Computed values

Nb2AgC (P63/mmc)
functional: MS-PBEl
V/N: 15.1 Å3/atom

LuTaO4 (lutetium tantalate) (No. 13), uniaxial strain ∥ [010]: +2.4%
functional: DFT-HSE06
lowest ω_opt(Γ) (< 0 if imaginary): 93.35 cm^-1